Computed values

PBEsol predicts that a neutral H interstitial defect in RhPd3Te6 (R3, No. 146) (30-atom supercell, elemental reference states) has a defect formation energy of 0.32 eV. PBEsol gives Zn incorporated on the Ni sublattice (next to 1 Cr and 11 Ni) in CrNi8 (I4/mmm, No. 139) (1 of 24 replaced) (remark: doubtful) a total magnetization of the cell of 0.974 Bohr magnetons. SG4 gives a (110) thin film of PdCu4Zn5 (around 8 angstroms thick, outermost zinc swapped out for cadmium) (remark: doubtful) a density of states within about 0.2 eV of the Fermi energy of 0.389 states/eV per atom. r2SCAN+D3(BJ) predicts that a free-standing 2D crystal of RhTeBr (C2/m, No. 12) (thickness of 2 layers) has an E_vac − E_CBM of 4.43 eV. EAM (force field) gives Co3Ag (P-6m2) a second-order elastic constant C44 of 47.82 GPa, a polycrystalline Poisson's ratio ν (Hill average) of 0.350, a longitudinal sound velocity vl (polycrystalline) of 4.914 km/s, a transverse elastic wave velocity in the polycrystal of 2.358 km/s and an elastic Debye temperature θD of 337.6 K. r²SCAN gives the (100) surface of Ag3Sn (Imm2, No. 44) (7.8 Å thick film) a surface formation energy of 0.70 J/m². r²SCAN predicts that Ni incorporated on the Nb sublattice in cubic Laves phase NbCr2 (1 of 8 replaced) has an a of 6.865 angstrom, an average nearest-neighbor distance at the 16-coordinate dopant site of 2.838 angstrom and a per-atom volume change ΔV/V0 of -2.088 %. r²SCAN gives the (110) surface of Sc5SiS4 (I4/m, No. 87) (5.8 Å thick film) a vacuum work function of 2.77 eV. r2SCAN+SOC predicts that TiTaV2Ge2 (P4mm, No. 99) has a density of states within about 0.4 eV of the Fermi energy of 0.469 states/eV per atom. r²SCAN gives the (110) surface of VNiGe (Pnma, No. 62) (9.3 Å thick film) a surface formation energy of 2.12 J/m². r²SCAN predicts that PtPdV6Ge4 (Pm, No. 6) has a computed electronic band gap of 0.00 eV. r²SCAN gives KRbGeI4 (Cmcm, No. 63) (remark: doubtful: the cell and its end members may not have kept one structure) a mixing enthalpy with respect to I4/mmm Rb2GeI4 and I4/mmm K2GeI4 of 0.878 meV atom⁻¹. vdW-DF3-opt2 gives the (001) surface of Y2Te3 (yttrium sesquitelluride) (Fddd, No. 70) (6.4 Å thick film) an E_vac − E_CBM of 3.91 eV. r2SCAN+rVV10 predicts that a neutral Ga-on-Ni antisite in NiGaAlO4 (Imma) (28-atom cell) (remark: not the ground state; doubtful: the moment doesn't fit the electron count, so bands are partly filled on this k-mesh) has a total magnetization of the cell of 5.292 Bohr magnetons and a largest local magnetic moment (spin contribution) of 1.562 Bohr magnetons. r²SCAN gives neutral antisite P on the As sublattice in ordered TaAs0.4P0.6 (P-6m2, No. 187) (30-site supercell) a density of states within about 0.4 eV of the Fermi energy of 0.160 states/eV per atom. PBEsol gives the (101) surface of Ir2Rh (P4/mmm, No. 123) (10.5 Å thick film) a surface formation energy of 3.00 J/m². PBEsol gives a neutral Sr vacancy defect (5-fold site) in Sr5Sn3 (Fmmm, No. 69) (32-atom supercell, Sn-rich conditions) (remark: doubtful) a defect formation energy of 1.39 eV. HSEsol gives Cu incorporated on the Pd sublattice (13-fold site) in Pd3Ge (I4/mcm, No. 140) (1 of 24 replaced) a density of states within about 0.4 eV of the Fermi energy of 0.205 states/eV per atom. HSE06 gives a neutral Cl vacancy defect in PdFeCl4 (I-4, No. 82) (24-site supercell) a total magnetization of the cell of 17 Bohr magnetons and a largest local magnetic moment (spin contribution) of 3.577 Bohr magnetons. SCAN predicts that the (010) surface of Ag2SiTe3 (Imm2, No. 44) (19.4 Å thick film) (remark: doubtful: it includes the strain energy of another functional's geometry) has a surface formation energy of 0.19 J/m². r2SCAN+SOC gives TaTi4C5 (I4/m, No. 87) a density of states within about 0.2 eV of the Fermi energy of 0.200 states/eV per atom. HSE06 gives a free-standing 2D crystal of ordered WSe0.5Te1.5 (remark: doubtful) a vacuum work function of 4.49 eV. r²SCAN predicts that the (001) surface of PtCu5Zn6 (Immm, No. 71) (5.7 Å thick film) has a computed electronic band gap of 0.00 eV. AM05 gives TaW2Mo5 (I4/mmm, No. 139) a density of states within about 0.4 eV of the Fermi energy of 0.499 states/eV per atom. PBEsol gives a (10-10) thin film of GdPdAl (around 12 angstroms thick, outermost gadolinium swapped out for lutetium) a magnetic moment of 1.59 μB/atom. r2SCAN+rVV10 gives neutral antisite Zn on the Si sublattice in Zn2SnSi2O8 (C2/m, No. 12) (26-site supercell) (remark: doubtful: the moment doesn't fit the electron count, so bands are partly filled on this k-mesh) a total magnetization of the cell of 1.5 Bohr magnetons and a largest local magnetic moment (spin contribution) of 0.267 Bohr magnetons. rev-vdW-DF2 predicts that Ga incorporated on the B sublattice (site 4 of 4) in W3CrB4 (P1, No. 1) (1 of 16 replaced) has a density of states within about 0.4 eV of the Fermi energy of 0.435 states/eV per atom. TASK gives the (10-11) surface of Li6UO6 (hexalithium uranate) (R-3m, No. 166) (15.5 Å thick film) a valence band maximum below the vacuum level of 4.67 eV. r2SCAN+D3(BJ) gives CaAgTeCl (C2/m, No. 12) a density ρ of 4.939 g/cc, a mean nearest-neighbour (NN) spacing of 2.824 angstrom and a Cl–neighbour distance averaged over the 3 closest atoms of 2.817 angstrom. PBEsol predicts that Br substituting for Se (site 1 of 2) in Y8Ge3TeSe4 (R-3m) (1 in 8) has a substitution energy E_sub of 1.40 eV. r2SCAN+SOC predicts that Cd substituting for Au in Au2Cu13 (P-1) (1 in 4) has a density of states within about 0.4 eV of the Fermi energy of 0.287 states/eV per atom. MACE-MPA-0 (machine-learned potential) predicts that Sc2AlN3 (C2/m, No. 12) has a polycrystalline shear modulus in the Voigt-Reuss-Hill approximation of 141.6 GPa, a Hill-averaged Young's modulus of 350.4 GPa, a polycrystalline Poisson's ratio ν (Hill average) of 0.237, a longitudinal sound velocity vl (polycrystalline) of 9.911 km/s, a transverse elastic wave velocity in the polycrystal of 5.820 km/s and an elastic Debye temperature θD of 876.7 K.